Computed values

formula & space group & system & functional & result \\
\hline
La4YCu5 & P4/mmm & - & r2SCAN+SOC & electronic DOS in a window of about ±0.2 eV centered on the Fermi energy 0.784 states/eV per atom \\
tetragonal V$_{8}$Sn & #139 & - & HSE06 & electronic DOS in a window of about ±0.2 eV centered on the Fermi energy 0.739 states/eV per atom \\
orthorhombic Fe$_{3}$Al$_{2}$B$_{2}$ & #65 & - & HSE12 & electronic DOS in a window of about ±0.2 eV centered on the Fermi energy 0.201 states/eV per atom; spin polarisation near the Fermi level -33.15 %; maximum site-projected spin moment 2.171 Bohr magnetons \\
monoclinic Fe$_{2}$Ir & #12 & (1 1 0) surface, 5.3 Å film & HISS & electronic DOS in a window of about ±0.2 eV centered on the Fermi energy 0.261 states/eV per atom; spin polarisation near the Fermi level 8.60 %; maximum site-projected spin moment 3.473 Bohr magnetons \\
orthorhombic dicobalt nitride & #58 & - & HISS & electronic DOS in a window of about ±0.2 eV centered on the Fermi energy 0.427 states/eV per atom \\
Ti3IrCo2 & P4/mmm & (110) surface, 8.3 Å film & PBEsol & electronic DOS in a window of about ±0.2 eV centered on the Fermi energy 0.852 states/eV per atom \\
ε-Fe2N-type ditungsten carbide & - & - & BEEF-vdW & electronic DOS in a window of about ±0.2 eV centered on the Fermi energy 0.580 states/eV per atom \\
orthorhombic Ti$_{2}$Ta$_{2}$Zn & #69 & (1 0 0) surface, 5.2 Å film & PBEsol & electronic DOS in a window of about ±0.2 eV centered on the Fermi energy 1.274 states/eV per atom \\
TaSi2C3 & P3m1 & - & r2SCAN & electronic DOS in a window of about ±0.2 eV centered on the Fermi energy 0.437 states/eV per atom \\
trigonal nickel selenide & #164 & nanosheet, 4 layers & HSE06 & electronic DOS in a window of about ±0.2 eV centered on the Fermi energy 0.583 states/eV per atom \\
Cr$_{2}$AlB$_{2}$ MAB phase & - & - & r2SCAN+rVV10 & electronic DOS in a window of about ±0.2 eV centered on the Fermi energy 0.511 states/eV per atom \\
Ba$_{3}$In$_{2}$Bi$_{4}$ & - & thin (010)-oriented layer, about 7 Å thick (on the ordered crystal's own axes), with Tl for the outermost In & WC & electronic DOS in a window of about ±0.2 eV centered on the Fermi energy 0.332 states/eV per atom \\